Compound & Symmetry & Case & Method & Remark & Result \\
\hline
Ga2SiS & I-42d & (110) surface, 9.8 Å film & MACE-MPA-0 (machine-learned potential) & - & surface energy σ 0.57 J/m^2 \\
BaLaFeO$_4$ & #107 & neutral vacant lanthanum site, simulation box of 35 atoms & DFT (PBEsol) & - & electronic DOS in a window of about ±0.4 eV centered on the Fermi energy 0.352 states/eV per atom; degree of spin polarisation around E$_F$ -44.07 %; M$_{tot}$ per cell 18.8 Bohr magnetons; highest spin magnetic moment among all atomic sites 2.999 Bohr magnetons \\
Cu$_2$HgSnS$_2$Te$_2$ & #5 & neutral vacant mercury site, 32-atom host supercell, chemical potentials taken from the elemental phases & DFT (PBEsol) & - & defect formation enthalpy ΔH$_f$ 0.93 eV \\
Ag$_3$SbF$_{12}$ & #2 & neutral vacant silver site (2-fold site), 32-atom host supercell, chemical potentials taken from the elemental phases & r2SCAN meta-GGA & - & defect formation enthalpy ΔH$_f$ 3.48 eV \\
TiF & - & bromine at the fluorine position in a sheet, sublattice concentration 1/18 & HSE06 hybrid DFT & - & workfunction 3.81 eV \\
MgZrAl & #189 & (10-10) slab, 13.6 Å thick film & r²SCAN+rVV10 & doubtful: it includes the strain energy of another functional's geometry & surface energy σ 1.75 J/m^2 \\
CuAgZnSiSe$_2$Te$_2$ & #5 & - & DFT (PBEsol) & - & enthalpy of mixing ΔH$_{mix}$ from the Fmm2 end members Cu$_2$ZnSiSe$_2$Te$_2$ and Ag$_2$ZnSiSe$_2$Te$_2$ 3.472 meV atom⁻¹ \\
SnSi$_6$C & #8 & - & DFT (PBEsol) & - & G$_{VRH}$ 52.47 GPa; Young's modulus (Voigt–Reuss–Hill average) 133.4 GPa; Poisson's ratio (Voigt–Reuss–Hill average) 0.271; longitudinal sound velocity v$_l$ (polycrystalline) 7.015 km/s; speed of sound (shear waves, polycrystal) 3.930 km/s; Debye temperature derived from elastic moduli 494.4 K \\
MoTe$_2$ & - & 2D sheet & HSE06+SOC & - & electron affinity χ 3.79 eV \\
Nb$_5$Te & #12 & selenium at the tellurium position, sublattice concentration 1/4 & optB88-vdW & doubtful: it includes the strain energy of another functional's geometry & substitutional energy -0.45 eV \\
LiCa2RuO6 & P21/c & neutral Li-on-Ru antisite, 40-atom cell & r2SCAN meta-GGA & - & mean outward relaxation of the nearest neighbours around the defect 0.090 angstrom; largest atomic shift in the host crystal 0.377 angstrom \\
ordered In$_{0.75}$Ga$_{0.25}$ & #221 & - & DFT (PBEsol) & - & electronic DOS in a window of about ±0.4 eV centered on the Fermi energy 0.464 states/eV per atom; G$_{VRH}$ 3.47 GPa; Young's modulus (Voigt–Reuss–Hill average) 10.17 GPa; c$_{11}$ 49.21 GPa; c$_{12}$ 48.69 GPa; c$_{44}$ 10.34 GPa \\